1. Ti2MoVSi4 (Pmm2): DFT (PBEsol) density of states within about 0.2 eV of the Fermi energy 0.593 states/eV per atom
2. MgCd4O5 (R3m): DFT (LDA) atomic volume 15.0 Å³ per atom